First-principles data

According to r2SCAN+U, triclinic Dy2Co(SO4)2(TeO3)2 (P-1) has an effective valence band density of states (300 K) of 5.2e+20 per cm³, a ΔE to next VB (same spin) of 0.07 eV and an absolute VBM↑–VBM↓ separation of 0.04 eV. According to r2SCAN+U, monoclinic Sr5Cr3O12F (P2_1) has an effective valence band density of states (300 K) of 1.5e+21 per cm³, a ΔE to next VB (same spin) of 0.00 eV and an absolute VBM↑–VBM↓ separation of 2.37 eV. According to r2SCAN, RbNp(AsO4)2 (R-3) has an effective valence band density of states (300 K) of 1e+21 per cm³, a ΔE to next VB (same spin) of 0.29 eV and an absolute VBM↑–VBM↓ separation of 1.01 eV. At the r2SCAN+U level, monoclinic LiV(HPO4)(PO4) (P2_1) shows an effective valence band density of states (300 K) of 3.3e+20 per cm³, a ΔE to next VB (same spin) of 0.00 eV and an absolute VBM↑–VBM↓ separation of 0.94 eV.